First-principles data

With a photovoltaic cell's simulation (drift-diffusion, with HSE06's gap and AMSET on r²SCAN's bands), we obtain for triclinic CdZn₃Si₄As₈ in P1 a cell efficiency under the laser at 638 nm of 41.4 %, a fill factor under the laser at 638 nm of 79 %, a short-circuit current per watt under the laser at 638 nm of 461 mA/W and an open-circuit voltage under the laser at 638 nm of 1.14 V.

Calculations on tetragonal Cu₁₀In₄Ga₅AlS₂₀ in I4̄ (light: 638, lifetime: 1, gap: HSE06, bands: semilocal) with a photovoltaic cell's simulation (drift-diffusion, with HSE06's gap and AMSET on r²SCAN's bands) yield a cell efficiency under the laser at 638 nm of 54.9 %, an open-circuit voltage under the laser at 638 nm of 1.35 V, a short-circuit current per watt under the laser at 638 nm of 500 mA/W and a fill factor under the laser at 638 nm of 81 %.

Calculations on BiCuP2Se6 in R-3 with a photovoltaic cell's simulation (drift-diffusion, with HSE06's gap and AMSET on r²SCAN's bands) yield a cell efficiency under the laser at 638 nm of 12.2 %, a fill factor under the laser at 638 nm of 62 %, a short-circuit current per watt under the laser at 638 nm of 212 mA/W and an open-circuit voltage under the laser at 638 nm of 0.92 V.